First-principles data

TiPt2SeTe5 (P3m1) by hybrid DFT (HSE06) => total magnetic moment per atom 0.06 μB/atom